First-principles data

## InHf₂NbO₈ (P1), compare: mixture
LDA results
DFT-LDA atomic volume: 11.15 A^3/atom
LDA formation energy: -3.192 eV/atom

## BaSrCrRuO₆ (F4̄3m)
PBE results
magnetization M: 0.0 μB/atom

## Rb2Ca9Se9 (P4/nmm)
r2SCAN results
E_form: -2.1 eV/atom

## Rb₂Mn₈Se₉ (C2/m)
PBE results
theoretical density: 3.77 g/cm^3
E_coh per atom: 3.62 eV/atom